formula	symmetry	system	functional	remark	electron affinity χ [eV]
(001)-oriented Mn₂CuAs₂O₈ surface	P1̄	thickness t = 6.2 Å	r²SCAN	-	5.8
LiCrBr₄	-	sheet	PBEsol	-	5.2
barium zincate (BaZnO₂)	Pna2₁	(100) surface plane, thickness t = 15.8 Å	GAM	-	1.0
InSbSe	Pm	sheet, 2 layers thick	rVV10	doubtful	3.9
(101̄1)-oriented ilmenite-type calcium stannate surface	-	thickness t = 9.1 Å	TM	-	2.9
YBiO2I2	P4mm	sheet, 2 layers	r2SCAN+D3(BJ)	doubtful	4.6
(010)-oriented ordered Rb₀.₅Na₂.₅As surface	Immm	thickness t = 4.5 Å	TASK	-	0.8
(110)-oriented SrCaSi surface	F4̄3m	thickness t = 5.2 Å	vdW-DF-C09	-	1.4
Pb2CdSnSe4	R3m	(11-20) surface, 10.5 Å film	HSE12	-	3.9
In4GaAsSb4	I-4m2	(100) surface, 4.5 Å film	r²SCAN	-	3.9
CuGeAsS	R3m	(11-20) surface, 7.6 Å film	r2SCAN+SOC	-	4.7
GaAl2N3	P31m	(10-10) surface, 4.7 Å film	r²SCAN	-	3.5
(010)-oriented Cd₂Hg₃S₃Se₂ surface	Imm2	thickness t = 4.2 Å	r²SCAN	-	4.1
(010)-oriented Cu₂HgGeSTe₃ surface	Cm	thickness t = 4.2 Å	r²SCAN	-	4.5
HfNAt	Pmmn	sheet, 1L	rev-vdW-DF2	-	3.9
(001)-oriented orthorhombic calcium zirconate surface	Pnma	thickness t = 11.1 Å	HSE03	-	1.5